Calculated properties

Calculations on Ni1 Si2 Ti1 in #123 with PBEsol yield an electronic DOS in a window of about ±0.4 eV centered on the Fermi energy of 0.496 states/eV per atom.

With PBE, we obtain for a (010) slab of Al3 Ga2 N6 Sc1 in #12 (t_film = 8.9 Å) a ⟨dNN⟩ of 1.976 Å, a separation of the film's two opposite outermost atomic planes of 7.434 Å and a shortest interatomic distance of 1.934 Å.

With r²SCAN, we obtain for a (112̄0) slab of NiAs-type vanadium monophosphide (t_film = 12.4 Å) a surface energy per unit area of 2.04 J m⁻².

Calculations on a (010) slab of Al2 As1 Ga1 P2 in #44 (t_film = 9.8 Å) with HSE06@PBE yield an ionization energy of 5.84 eV.

With PBE, we obtain for substitutional fluorine on the oxygen site in scheelite hafnium germanate (substituted fraction x = 1/16) a calculated largest spacing between adjacent energy levels near the Fermi level of 2.956 eV and a calculated E_LUMO − E_HOMO of 0.000 eV.

Calculations on a (001)-cut slab of tin(IV) oxide (approximately 8 Å thick, with Ge on the outermost Sn sites) with GLLB-SC yield a calculated smallest direct gap of 2.562 eV.

With PBE, we obtain for a (111)-cut slab of elemental rhodium (approximately 11 Å thick, with Ir on the outermost Rh sites) an electronic DOS in a window of about ±0.2 eV centered on the Fermi energy of 1.355 states/eV per atom.

Calculations on a (001) slab of rocksalt tantalum(IV) carbide in #225 (t_film = 17.9 Å) with PBEsol yield an electronic DOS in a window of about ±0.2 eV centered on the Fermi energy of 0.333 states/eV per atom.

With r²SCAN, we obtain for a neutral germanium vacancy in ordered Si₁.₅Ge₀.₅C in #4 (relative to the pure elements, supercell of 24 atoms) an energy of formation of 1.56 eV.

Calculations on substitutional phosphorus on the silicon site (next to 1 Ge and 3 Si) in ordered Ge₀.₁₂₅Si₀.₈₇₅ in #215 (substituted fraction x = 1/28) with PBEsol yield an energy of substitution of 0.19 eV.

Experimentally, Ga0.2Al0.8Sb (alloy, F-43m) has a band gap of 1.49 eV (300 K, cast ingot, p-type 8.6e17 to 2.8e18 cm-3, optical). Calculations on a neutral antimony vacancy (next to 3 Al and 1 Ga) in ordered Ga₀.₂Al₀.₈Sb in #8 (calculated in a cell of 50 atoms) with r2SCAN+D3(BJ) yield a calculated largest spacing between adjacent energy levels near the Fermi level of 0.234 eV and a calculated E_LUMO − E_HOMO of 0.000 eV.

Calculations on substitutional indium on the zirconium site in O6 Sn2 Ti1 Zr1 in #160 (substituted fraction x = 1/4) with PBE yield an energy of substitution of 6.48 eV.